YIr2GaSi [P4/nmm], (100) surface, 4.1 Å film by HSE12s (remark: doubtful: it includes the strain energy of another functional's geometry) => surface energy γ 1.75 J/m2